{"compound": "Cu2RhSe2S", "space_group": "C2/m", "method": "r2SCAN", "lightness (L*)": 73, "a*": -3, "CIELAB yellow-blue coordinate b*": 6, "CIE 1976 a,b chroma": 6}
{"compound": "Ag1 Ra1 Se3 Y1", "space_group": "Cmcm, No. 63", "method": "r2SCAN+rVV10", "volume per atom [Å^3/atom]": 27.6}
{"compound": "As1 Cd2 Cl2", "space_group": "P2_1/c, No. 14", "method": "r2SCAN+rVV10", "Bader volume averaged over Cd sites [Å3]": 21.1, "Bader volume averaged over As sites [Å3]": 27.0, "Bader volume averaged over Cl sites [Å3]": 29.1}
{"compound": "Cu1 Mg6 Pd5", "space_group": "Immm, No. 71", "method": "r2SCAN", "interband contribution to ε2 at 0.5 eV": 57, "interband contribution to ε2 at 0.75 eV": 16, "interband contribution to ε2 at 1 eV": 7.5, "interband contribution to ε2 at 1.25 eV": 4.8, "interband contribution to ε2 at 1.5 eV": 3.7, "interband contribution to ε2 at 2 eV": 5.5}
{"compound": "Ag1 Cs1 F6 Pt1", "space_group": "P312, No. 149", "method": "r2SCAN", "formation energy relative to the convex hull [meV/atom]": 27, "atomisation energy per atom [eV atom⁻¹]": 3.51, "ρ_calc [g/cm^3]": 4.78, "formation energy E_f calculated with spin–orbit coupling (SOC) [eV atom⁻¹]": -1.915}
{"compound": "Pt2 Rh1 Sr6", "space_group": "P-31m, No. 162", "method": "r2SCAN", "intraband plasma frequency [eV]": 2.42, "vF,rms [×10⁵ m/s]": 4.31, "interconnect figure of merit ρλ [×10⁻¹⁶ Ω m²]": 37.6, "lowest plasma frequency ωp [eV]": 2.37, "max. plasma freq. [eV]": 2.44, "best-axis ρλ [×10⁻¹⁶ Ω m²]": 36.7}
{"compound": "AgC5O3NH4S", "space_group": "C2, No. 5", "method": "r2SCAN+rVV10", "stiffness matrix element C11 [GPa]": 97.8, "stiffness matrix element C12 [GPa]": 31.5, "stiffness matrix element C13 [GPa]": 32.8, "stiffness matrix element C22 [GPa]": 33.0, "stiffness matrix element C23 [GPa]": 24.3, "stiffness matrix element C33 [GPa]": 31.6}
{"compound": "F5 In1 Mn1", "space_group": "Immm, No. 71", "method": "HSE06", "calculated direct band gap [eV]": 4.07}